## melt-quenched amorphous SiAlOxNy (Si:Al = 72:28, O:N = 49:51)
r2SCAN+rVV10 results
remark: a learned potential made the glass
average Z*(Al): 2.78 e
average Z*(N): -2.26 e
average Z*(O): -1.94 e
average Z*(Si): 3.24 e

## melt-quenched amorphous Si0.65Ge0.35O2
r2SCAN+rVV10 results
remark: a learned potential made the glass
average Z*(Ge): 3.21 e
average Z*(O): -1.62 e
average Z*(Si): 3.24 e

## melt-quenched amorphous Ge–As–Se (20 at.% Ge, 50 at.% As and 30 at.% Se)
r2SCAN+rVV10 results
remark: a learned potential made the glass
average Z*(As): 0.12 e
average Z*(Ge): 2.01 e
average Z*(Se): -1.56 e

## melt-quenched amorphous Si0.23As0.18Te0.18Se0.41
r2SCAN+rVV10 results
remark: a learned potential made the glass
average Z*(As): 0.53 e
average Z*(Se): -1.26 e
average Z*(Si): 2.18 e
average Z*(Te): -0.44 e